Calculated properties

Calculations on monoclinic MnCrF5 (C2/c) with GGA-PBEsol yield a net magnetic moment μ of 1.14 Bohr magnetons per atom. Calculations on trigonal YLuN2 (P-3m1) (at 12 GPa) with MS1 (remark: doubtful: the cell isn't fully relaxed) yield an optical transition energy (median) of 3.117 eV. With DFT-LDA, we obtain for trigonal MgHgCdS3 (P3m1) a heat of formation of -0.87 eV per atom. With HLE16, we obtain for MgCoO2 (Pmmm) a highest spin magnetic moment among all atomic sites of 2.450 μB.